When gaseous ZnCpCl (name: chloro(cyclopentadienyl)zinc) is calculated with ωB97M-V without VV10//ωB97X-D3(BJ), the permanent dipole moment (PDM) is 3.10 D.
We ran PBE0-D3(BJ) on gaseous LaCp3(SMe2) and found that its dipole moment of the molecule, μ is 3.86 D, its HOMO energy level is -5.70 eV, its calculated HOMO–LUMO gap is 5.23 eV, its vibrational zero-point energy is 860.9 kJ mol⁻¹, its standard molar entropy at 298 K is 625 J/(mol K) and its harmonic IR peak position of the most intense band is 779 cm-1.